DFT results

| compound | space group | method | computed electronic band gap [eV] |
|---|---|---|---|
| UMgRh2 | Fm-3m | DFT-r2SCAN | 0.00 |